At the HSE06-D3(BJ)//r2SCAN+rVV10 level, the reaction SiH3CH3(g) → SiH3* + CH3* (dissociative adsorption; SiH3 goes to the Si rest atom and CH3 to the Si adatom) at an adatom and the nearest rest atom (bare Si and bare Si) on clean Si(111)-2×2 with adatoms (1.54 nm² cell) (remark: r2SCAN+rVV10 missed its lab check on barriers) shows a forward barrier from the adsorbed state of 1.12 eV, a ΔE_TS (vs. separated reactants) of 0.66 eV, a reverse barrier of 2.92 eV and an overall E_a (max. rise from any state to a later state) of 1.12 eV. At the RPBE//r2SCAN+rVV10 level, the etch step (*O)3Si(SH) + HCl(g) → (*O)3SiCl + H2S(g) (HCl replacing SH) on SiO2(101) surface in the α-cristobalite phase with a silanol number of 4.9 OH/nm² (single silanols) (computational cell spanning 1.63 nm² in the surface plane) (remark: r2SCAN+rVV10 missed its lab check on barriers; a higher saddle may lie on the way; a lower path may exist; the saddle covers only a later part of the step) shows a forward barrier from the adsorbed state of 1.44 eV, a ΔE_TS vs. isolated reactants of 1.28 eV and an overall reaction barrier, taken as the greatest climb from any state to a later one on the energy profile including desorption of 1.44 eV.